Calculated properties

Within DFT (LDA), α-titanium in No. 194 is found to have a lowest optical phonon at the zone centre (negative if imaginary) of 107.3 cm⁻¹.
Within MACE-MPA-0 (machine-learned potential), tetragonal strontium iron niobate (Sr2FeNbO6) in No. 123 (+1.5% biaxial strain in the (110) plane) is found to have a volume of 13.5 Å³/atom.
Within DFT-PBEsol, tetragonal O4TiV in No. 119 is found to have a formation energy of -2.76 eV/atom.
Within GFN1-xTB (tight binding), orthorhombic As3Ga4P in No. 38 (on the lattice of Al4PAs3) is found to have a bulk modulus of 95 GPa.